Calculated properties

- Ge7Si5 [P3m1], Al substituting for Si (site 2 of 5), 1 in 15: PBE a-axis lattice constant 3.998 angstrom, lattice parameter c 19.51 angstrom, average bond length at the dopant site (4 nearest neighbors) 2.477 angstrom, relative change in volume per atom 0.587 %
- Si5C [P3m1]: PBE a-axis lattice constant 3.616 angstrom, lattice parameter c 9.030 angstrom, mass density 2.476 g/cm^3, average distance from each atom to its closest neighbor 2.142 angstrom, min. internuclear distance 1.924 angstrom